{"formula": "Mg2LuSbO6", "sg": "C2/m", "xc": "PBE0", "photon energy at which the absorption coefficient reaches 10 μm⁻¹ [eV]": 6.542, "reflectivity at 589 nm [%]": 8.112, "index of refraction n for 589 nm light": 1.796, "extinction coefficient at 589 nm": 0.000, "index of refraction n for 193 nm light": 2.123, "extinction coefficient at 193 nm": 0.138}
{"formula": "ScBiO4", "sg": "Cmmm, #65", "xc": "WC", "photon energy at which the absorption coefficient reaches 10 μm⁻¹ [eV]": 2.492, "reflectivity at 589 nm [%]": 20.37, "index of refraction n for 589 nm light": 2.585, "extinction coefficient at 589 nm": 0.365, "index of refraction n for 193 nm light": 2.257, "extinction coefficient at 193 nm": 1.326}